Calculated properties

chromium titanium aluminium carbide (TiCr2AlC2) (P63/mmc), -2% uniaxial strain along [0001] by DFT-PBEsol → density of states N(E) averaged over approximately EF ± 0.4 eV 0.672 states/eV per atom, spin polarization ratio near the Fermi energy 17.83 %, maximum spin magnetic moment on a single atom 0.693 μ_B, strain energy per atom 3.812 meV per atom, uniaxial normal stress (compression negative) -5.995 GPa
HfAlScMgO6 (R3), on the lattice of MgAlGaHfO6 by hybrid DFT (HSE06) (remark: doubtful) → hole conductivity effective mass (directional harmonic mean) 1.198 m_0
Hf2SnO (Cc) by DFT (r2SCAN) → K0 135 GPa
Sn5CdO6, nanosheet, +0.8% biaxial strain in its plane by r²SCAN+rVV10 (remark: doubtful) → ionisation energy 5.04 eV